Simulation summary

According to LAK on r2SCAN geometries, an In atom (neighbours O at 1.98, 2.26, 2.35, 2.39 and 2.51 Å; H at 1.79 Å; nearest metal Ga at 3.10 Å; 1.79 Å from the defect) at an O vacancy holding two H (charge +2; as one H on metal and a hydroxyl; the missing O was bonded to 3 In and 1 Zn; nearest metals In at 2.0 Å, In at 2.3 Å, In at 2.4 Å, Zn at 2.4 Å and Zn at 3.0 Å) in amorphous InGaZnO<sub>4</sub> (remark: such values missed their lab check, which had only other elements; a learned potential made the glass) has a ¹¹⁵In C_Q of -523 MHz and an EFG asymmetry parameter η of 0.28.